r2SCAN gives LiSrC3O3N3 (space group C2/c, monoclinic) a conduction-band density-of-states effective mass of 4.4 m0, a NC (300 K) of 2.3e+20 per cm³, a ΔE to next CB of 0.04 eV, a mh* of 6.0 m0, a hole DOS effective mass of 9.2 m0 and a Nv at 300 K of 7e+20 per cm³. r2SCAN gives LiBaB9O15 (space group R3c) a conduction-band density-of-states effective mass of 0.63 m0, a NC (300 K) of 1.3e+19 per cm³, a ΔE to next CB of 1.03 eV, a mh* of 24 m0, a hole DOS effective mass of 15 m0 and a Nv at 300 K of 1.5e+21 per cm³. r2SCAN+rVV10 gives C17H16N2O3 (space group P-1, triclinic) a conduction-band density-of-states effective mass of 10 m0, a NC (300 K) of 8.5e+20 per cm³, a ΔE to next CB of 0.05 eV, a mh* of 8.3 m0, a hole DOS effective mass of 7.4 m0 and a Nv at 300 K of 5.1e+20 per cm³. r2SCAN+rVV10 gives Cs2SnSb2S6 (space group P-3, trigonal) a conduction-band density-of-states effective mass of 0.68 m0, a NC (300 K) of 1.4e+19 per cm³, a ΔE to next CB of 1.44 eV, a mh* of 2.3 m0, a hole DOS effective mass of 7.7 m0 and a Nv at 300 K of 5.3e+20 per cm³. r2SCAN+U+rVV10 predicts that Cu2MnI4 (space group P-42m) has a conduction-band density-of-states effective mass of 0.57 m0, a NC (300 K) of 1.1e+19 per cm³, a splitting between the lowest CB and the next like-spin CB of 0.05 eV, a mh* of 1.5 m0, a hole DOS effective mass of 3.0 m0 and a Nv at 300 K of 1.3e+20 per cm³. r2SCAN predicts that Np(SeO3)2 (space group P21/c) has a conduction-band density-of-states effective mass of 6.4 m0, a NC (300 K) of 4e+20 per cm³, a splitting between the lowest CB and the next like-spin CB of 0.00 eV, an energy separation to the opposite-spin conduction band minimum of 0.89 eV, a mh* of 14 m0 and a hole DOS effective mass of 7.4 m0. r2SCAN gives Na2AgPbF8 (space group Cmmm, orthorhombic) a conduction-band density-of-states effective mass of 22 m0, a NC (300 K) of 2.5e+21 per cm³, a splitting between the lowest CB and the next like-spin CB of 0.98 eV, a mh* of 40 m0, a hole DOS effective mass of 19 m0 and a Nv at 300 K of 2.1e+21 per cm³. r2SCAN+rVV10 predicts that TlInGa2I4 (space group P2/m, monoclinic) has a conduction-band density-of-states effective mass of 0.50 m0, a NC (300 K) of 8.9e+18 per cm³, a ΔE to next CB of 0.00 eV, a mh* of 0.27 m0, a hole DOS effective mass of 0.30 m0 and a Nv at 300 K of 4.1e+18 per cm³. r2SCAN+rVV10 predicts that CsBaPS4 (space group Pnma) has a conduction-band density-of-states effective mass of 0.66 m0, a NC (300 K) of 1.4e+19 per cm³, a ΔE to next CB of 0.34 eV, a mh* of 1.4 m0, a hole DOS effective mass of 3.0 m0 and a Nv at 300 K of 1.3e+20 per cm³. r2SCAN predicts that ZnCo2Se4 (space group Fd-3m, cubic) has a conduction-band density-of-states effective mass of 2.3 m0, a NC (300 K) of 8.8e+19 per cm³, a ΔE to next CB of 0.00 eV, a mh* of 2.3 m0, a hole DOS effective mass of 5.2 m0 and a Nv at 300 K of 3e+20 per cm³. r2SCAN gives IrPSe (space group Pca21, orthorhombic) a conduction-band density-of-states effective mass of 0.63 m0, a NC (300 K) of 1.3e+19 per cm³, a ΔE to next CB of 0.72 eV, a mh* of 0.77 m0, a hole DOS effective mass of 1.6 m0 and a Nv at 300 K of 4.9e+19 per cm³. r2SCAN+U predicts that CaFeSn2O6 (space group P42/nmc) has a conduction-band density-of-states effective mass of 0.19 m0, a NC (300 K) of 2.1e+18 per cm³, a splitting between the lowest CB and the next like-spin CB of 2.57 eV, an energy separation to the opposite-spin conduction band minimum of 0.13 eV, a mh* of 17 m0 and a hole DOS effective mass of 9.5 m0. r2SCAN predicts that Tl4Ca3F10 (space group I4/mmm) has a conduction-band density-of-states effective mass of 1.9 m0, a NC (300 K) of 6.5e+19 per cm³, a ΔE to next CB of 0.02 eV, a mh* of 2.3 m0, a hole DOS effective mass of 6.5 m0 and a Nv at 300 K of 4.1e+20 per cm³. r2SCAN+rVV10 predicts that C8H8OS (space group P21/c, monoclinic) has a conduction-band density-of-states effective mass of 12 m0, a NC (300 K) of 1.1e+21 per cm³, a ΔE to next CB of 0.00 eV, a mh* of 7.3 m0, a hole DOS effective mass of 12 m0 and a Nv at 300 K of 1e+21 per cm³. r2SCAN predicts that Rb2LiBiF6 (space group Fm-3m) has a conduction-band density-of-states effective mass of 7.4 m0, a NC (300 K) of 5e+20 per cm³, a ΔE to next CB of 0.00 eV, a mh* of 3.0 m0, a hole DOS effective mass of 8.9 m0 and a Nv at 300 K of 6.7e+20 per cm³. r2SCAN+rVV10 gives C13H17N3OS (space group P-1, triclinic) a conduction-band density-of-states effective mass of 4.4 m0, a NC (300 K) of 2.3e+20 per cm³, a ΔE to next CB of 0.18 eV, a mh* of 4.6 m0, a hole DOS effective mass of 7.9 m0 and a Nv at 300 K of 5.5e+20 per cm³. r2SCAN gives KNd(SO4)2 (space group P21/c) a conduction-band density-of-states effective mass of 13 m0, a NC (300 K) of 1.1e+21 per cm³, a ΔE to next CB of 0.00 eV, a mh* of 16 m0, a hole DOS effective mass of 11 m0 and a Nv at 300 K of 9.5e+20 per cm³. r2SCAN gives CoSnS (space group P21/c, monoclinic) a conduction-band density-of-states effective mass of 3.3 m0, a NC (300 K) of 1.5e+20 per cm³, a ΔE to next CB of 0.25 eV, a mh* of 0.42 m0, a hole DOS effective mass of 0.63 m0 and a Nv at 300 K of 1.3e+19 per cm³. r2SCAN+rVV10 predicts that Gd2Cl5 (space group P21/m, monoclinic) has a conduction-band density-of-states effective mass of 23 m0, a NC (300 K) of 2.8e+21 per cm³, a splitting between the lowest CB and the next like-spin CB of 0.00 eV, an energy separation to the opposite-spin conduction band minimum of 0.52 eV, a mh* of 2.7 m0 and a hole DOS effective mass of 2.7 m0. r2SCAN+rVV10 gives C4H8Cl2N8Zn (space group P-1, triclinic) a conduction-band density-of-states effective mass of 4.7 m0, a NC (300 K) of 2.5e+20 per cm³, a ΔE to next CB of 0.02 eV, a mh* of 19 m0, a hole DOS effective mass of 8.9 m0 and a Nv at 300 K of 6.7e+20 per cm³. r2SCAN+U gives CuCrF5 (space group C2/m, monoclinic) a conduction-band density-of-states effective mass of 12 m0, a NC (300 K) of 1e+21 per cm³, a splitting between the lowest CB and the next like-spin CB of 1.73 eV, a mh* of 8.2 m0, a hole DOS effective mass of 12 m0 and a Nv at 300 K of 1.1e+21 per cm³. r2SCAN+rVV10 gives Cs2NpO2S2 (space group C2/m, monoclinic) a conduction-band density-of-states effective mass of 9.6 m0, a NC (300 K) of 7.4e+20 per cm³, a splitting between the lowest CB and the next like-spin CB of 0.00 eV, a mh* of 43 m0, a hole DOS effective mass of 18 m0 and a Nv at 300 K of 2e+21 per cm³. r2SCAN+U gives Sr3Mn2TaO9 (space group P-3m1, trigonal) a conduction-band density-of-states effective mass of 2.8 m0, a NC (300 K) of 1.2e+20 per cm³, a splitting between the lowest CB and the next like-spin CB of 0.15 eV, a mh* of 0.46 m0, a hole DOS effective mass of 1.3 m0 and a Nv at 300 K of 3.8e+19 per cm³. r2SCAN gives Sr3Lu4O9 (space group R32) a conduction-band density-of-states effective mass of 0.48 m0, a NC (300 K) of 8.4e+18 per cm³, a ΔE to next CB of 1.62 eV, a mh* of 2.6 m0, a hole DOS effective mass of 2.9 m0 and a Nv at 300 K of 1.2e+20 per cm³.